DFT results

Ba3MgTa2S9 [P-3m1] by DFT-PBEsol => energy of formation -1.55 eV/atom